Computed values

DFT-r2SCAN predicts that SbAsFeGaO6 (R3) (1/1 superlattice) (remark: not the ground state; doubtful: it includes the strain energy of another functional's geometry) has a formation energy of -1.5 eV/atom. optB86b-vdW predicts that a two-dimensional structure of SnSTe (bilayer, 0° twist, Te atop Sn) has a density of states within about 0.2 eV of the Fermi level of 0.412 states/eV per atom and a binding energy of the two layers of 0.369 J/m². DFT-PBEsol gives Fe6NiPt (P4/mmm) (2/2 superlattice) a density of states within about 0.4 eV of the Fermi level of 1.032 states/eV per atom, a spin polarisation near the Fermi level of -45.73 % and a largest spin moment on one atom of 2.745 μB. PET-OMAD-S (machine-learned potential) predicts that InGaSeS (Pm) (3 + 3 superlattice) has a formation energy of -0.5 eV/atom. DFT-PBEsol predicts that Ti6AlInC2 (Pmma) (2/2 superlattice) has a volume of 15 Å³/atom. PET-OMAD-S (machine-learned potential) predicts that Ga4P2SbAs (Cm) (1/1 superlattice) has a shear modulus (Hill average) of 37.23 GPa, a Young's modulus (Hill average) of 93.89 GPa and a highest zone-centre vibration of the computed cell of 342.5 cm⁻¹. PET-OMat-S (machine-learned potential) gives PtAg2Au2 (P2/m) (1/1 superlattice) a shear modulus (Hill average) of 32.34 GPa, a Young's modulus (Hill average) of 89.73 GPa, a Poisson's ratio (Hill average) of 0.387, a longitudinal speed of sound in a polycrystal of 3.363 km/s, a transverse speed of sound in a polycrystal of 1.443 km/s and an elastic Debye temperature of 188.0 K. DFT-r2SCAN gives InAlP2 (P-4m2) an electron effective mass of 0.32 m_e. PET-OMat-S+D3(BJ) (machine-learned potential) gives Be4IBr6Cl (Pm) (1/1 superlattice) a shear modulus (Hill average) of 6.34 GPa, a Young's modulus (Hill average) of 15.82 GPa and a Poisson's ratio (Hill average) of 0.247. RPBE predicts that GeSnO4 (P21/m) has a volume of 13 Å³/atom. DFT-PBE predicts that AlGaN2 (P3m1) (4/4 superlattice) has a hole mass (harmonic mean over directions) of 0.683 m_e. DFT-PBE predicts that Zn4TeSeS2 (P-4m2) (1/1 superlattice) (remark: doubtful) has a hole mass (harmonic mean over directions) of 0.545 m_e. MACE-MPA-0 (machine-learned potential) predicts that yttrium niobate (I-4m2) has a formation energy of -3.2 eV/atom. DFT-PBE gives Hf3Ta3Ti2 (Pmmm) (1/1 superlattice) a theoretical band gap of 0.0 eV. DFT-PBEsol predicts that Nb2AsP (Pmm2) (1/1 superlattice) has a mean distance from As to its 6 nearest neighbours of 2.590 Å. PBE+D3(BJ) predicts that HfZrSeTe3 (P3m1) (2/2 superlattice) has a density of 7.392 g/cm³, a mean distance to the nearest neighbour of 2.811 Å, a lattice constant a of 3.830 Å, a lattice constant c of 25.87 Å, a mean distance from Zr to its 6 nearest neighbours of 2.839 Å and a mean distance from Hf to its 6 nearest neighbours of 2.819 Å.